Simulation summary

| formula | functional | result |
|---|---|---|
| orthorhombic GeS(001)/monoclinic ZrS<sub>3</sub>(001) interface | r2SCAN+rVV10 with HSE06 band edges | valence-band edge of the film above that of the substrate 1.64 eV; conduction-band edge of the film above that of the substrate 1.36 eV |
| β-Al0.25In0.25Ga1.5O3/β-Al0.5Ga1.5O3 on β-Ga2O3(001) | a dielectric-dependent hybrid+SOC | conduction-band edge of the second layer above that of the first layer 0.346 eV; calculated bandgap of the first layer 5.036 eV; calculated bandgap of the second layer 5.391 eV |
| β-Zr<sub>2</sub>N<sub>2</sub>S(0001)/trigonal Hf<sub>2</sub>N<sub>2</sub>S(0001) interface | r2SCAN+rVV10 with HSE06 band edges | valence-band edge of the film above that of the substrate -0.14 eV; conduction-band edge of the film above that of the substrate -0.46 eV |
| Tl(0001) on BeO(10−10) (wurtzite structure) | r2SCAN+rVV10 with HSE06 band edges | φ<sub>Bn</sub> 4.50 eV |